{"compound": "Zn2Au3Cu3Y8", "space_group": "#139", "method": "PBEsol", "bulk modulus [GPa]": 82}
{"compound": "CuCa4", "space_group": "#2", "system": "silver incorporated on the copper sublattice, 1 in 6", "method": "HSE06", "density of states within about 0.4 eV of the Fermi level [states/eV per atom]": 0.746}
{"compound": "ScPtIn2", "space_group": "Cmcm", "system": "(001) surface, 7.6 Å film", "method": "PET-MAD-S 1.6 (machine-learned potential)", "surface energy [J/m²]": 1.19}
{"compound": "Mo3WS6Te2", "space_group": "#6", "method": "evGW0@r²SCAN", "calculated widest gap near the Fermi level [eV]": 1.262, "calculated gap between filled and empty levels [eV]": 1.262}
{"compound": "Cu2Ti(100)", "space_group": "#63", "system": "15.7 Å film", "method": "WC", "density of states within about 0.4 eV of the Fermi level [states/eV per atom]": 0.872}
{"compound": "CuZrGe(001)", "space_group": "#62", "system": "3.7 Å film", "method": "PET-OMat-S (machine-learned potential)", "surface energy [J/m²]": 1.67}
{"compound": "Zr2Si", "space_group": "#140", "system": "sodium incorporated on the silicon sublattice, 6.25% Na", "method": "LDA", "density of states within about 0.4 eV of the Fermi level [states/eV per atom]": 0.665}
{"compound": "L12 GaFe3(311)", "system": "4.3 Å film", "method": "r2SCAN", "mean distance to the nearest neighbour [Å]": 2.433, "distance between the film's outermost nuclei [Å]": 3.795, "shortest distance between two atoms [Å]": 2.380}